Computed values

Within DFT-PBEsol, hexagonal HfZrVRe3 in P63mc (-1.5% biaxial strain in the (0001) plane) is found to have a density of states within about 0.4 eV of the Fermi level of 0.800 states/eV per atom, an energy relative to the unstrained cell of 10.74 meV/atom and a mean in-plane stress, positive in tension of -7.034 GPa.